First-principles data

DFT-r2SCAN run on Ca3SiO5 (C3S) [Cm, #8] finished: electron mass (at 13° from c) = 0.51 m_e, electron mass (along b) = 0.53 m_e, electron mass (at 13° from the normal to the bc plane) = 0.54 m_e
DFT-r2SCAN run on francium radium americium oxide (Fr2RaAm2O7) [I4/mmm, #139] finished: electron mass (in the ab plane) = 2.6 m_e
r2SCAN+rVV10 run on cesium actinium neptunium telluride (Cs3AcNp2Te6) [C2/m, #12] finished: electron mass (along b) = 0.36 m_e, electron mass (normal to the bc plane) = 0.53 m_e, electron mass (along c) = 0.72 m_e
DFT-r2SCAN run on Na2Te2O5 (sodium ditellurite) [C2/c, #15] finished: electron mass (normal to the ab plane) = 0.95 m_e, electron mass (along a) = 1.9 m_e, electron mass (along b) = 4.3 m_e
r2SCAN+rVV10 run on C12H8ClFN4O7 [P-1] finished: electron mass (along a) = 5.0 m_e
DFT-r2SCAN run on CdGeAsP [Cc, #9] finished: electron mass (at 10° from the normal to the ab plane) = 0.058 m_e, electron mass (at 10° from a) = 0.074 m_e, electron mass (along b) = 0.074 m_e
DFT-r2SCAN run on cesium magnesium indium fluoride (CsMgInF6) [Imma, #74] finished: electron mass (along b) = 0.59 m_e, electron mass (along a) = 0.66 m_e, electron mass (along c) = 0.69 m_e
DFT-r2SCAN run on MoO3 (molybdic oxide) [P4/nmm, #129] finished: electron mass (in the ab plane) = 0.16 m_e
r2SCAN+rVV10 run on bismuth indium sulfide (Bi3InS6) [R3m, #160] finished: electron mass (in the ab plane) = 0.18 m_e, electron mass (along c) = 13 m_e
DFT-r2SCAN run on potassium thallium zinc fluoride (K3Tl3ZnF8) [R-3m, #166] finished: electron mass (in the ab plane) = 0.80 m_e, electron mass (along c) = 10 m_e
r2SCAN+U run on CrCaB3O7 [Cmme, #67] finished: electron mass (along c) = 1.1 m_e, electron mass (along a) = 1.7 m_e
DFT-r2SCAN run on indium molybdenum oxide (In6MoO12) [R-3, #148] finished: electron mass (in the ab plane) = 5.4 m_e, electron mass (along c) = 3.5 m_e